{"formula": "a-InGaO (In:Ga = 1:1)", "case": "O atom (bonded to 2 In and 2 Ga at 1.86 to 2.48 Å), defect-free, quenched sample 5", "xc": "r²SCAN", "remark": "such values missed their lab check; a learned potential made the glass", "¹⁷O quadrupolar coupling constant C_Q [MHz]": -3.21, "asymmetry parameter of the nuclear quadrupole interaction": 0.47}